Compound & Space group & Case & Method & Remark & Result \\
\hline
monoclinic HfO2 & P2_1/c, #14 & (Zr_Hf + N_O) complex, -1 charge state, on the oxygen site with 4 hafnium neighbors between 2.14 and 2.25 Å & DFT (r2SCAN) & - & Q_O (Bader, single atom at r = 2.1 Å from the defect centre) -1.29 e; 2-atom average of the O net atomic charge (Bader) at 2.2 Å from the defect center -1.35 e; 2-atom average of the Hf net atomic charge (Bader) at 2.6 Å from the defect center 2.60 e; Q_Hf (Bader, single atom at r = 2.7 Å from the defect centre) 2.60 e; O QTAIM charge (single atom, 3.0 Å from the defect centre, lower-valued of 2 site types there) -1.36 e; q_Bader(O) at 3.0 Å from the defect centre (mean of 2 atoms, higher-valued of 2 distinct sets there) -1.30 e \\
HCHO* → CH2* + O* on Rh(111) with 1.3 hfac ligands per nm² preadsorbed & - & 1.57 nm² cell, hfac: hexafluoroacetylacetonate & harmonic transition-state theory on RPBE//rev-vdW-DF2 & any barrier to entering the layer is left out & decadic logarithm of the reactive sticking coefficient at 300 °C in the absence of blocking by the layer -10.9 \\
reaction Cu(acac)2* → Cu(acac)* + acac* on Al/Cu-terminated θ-CuAl2(101) & - & acac: acetylacetonate & optB88-vdW//rev-vdW-DF2 & the same calculation in rev-vdW-DF2 missed its lab check; it probably has a faster way to split; no saddle was found on the path; further bonds break past the saddle & forward barrier on the proposed reaction coordinate, measured from the adsorbed reactant 0.00 eV; maximum energy along the proposed reaction path, relative to the gas-phase reactant -4.74 eV \\
a-GaZnO (Ga:Zn = 2:1) & - & O atom (bonded to 2 Ga and 1 Zn at 1.84 to 2.04 Å), melt-quench model no. 7, without defects & r2SCAN with semicore states & such values missed their lab check; a learned potential made the glass & electric quadrupole coupling constant C_Q of the O-17 nucleus 5.30 MHz \\